Calculated properties

Crystal  Space group  Case  Theory  Remark  Result
Co2 Fe3 Ni7  C2, monoclinic  (001) surface plane, 6.0 Å film  PBEsol+DMFT  -  calculated E_g 0.00 eV
Ge2Bi2S2Te3  R3m  P substituting for S (next to 3 Bi), 1 in 8  r2SCAN+rVV10  doubtful  total magnetization of the cell 0.488 Bohr magnetons; maximum local spin moment 0.076 Bohr magnetons
Al1 Cu1 V1  P4/nmm, tetragonal  (100) surface plane, 7.6 Å film  SCAN+rVV10  -  density of states N(E) averaged over approximately E_F ± 0.2 eV 0.587 states/eV per atom
Ba1 O4 Te1  P21/c, monoclinic  -  PBEsol+D3(BJ)  -  calculated maximum gap around the Fermi energy 2.558 eV; calculated HOMO-LUMO energy gap ΔE_HL 2.558 eV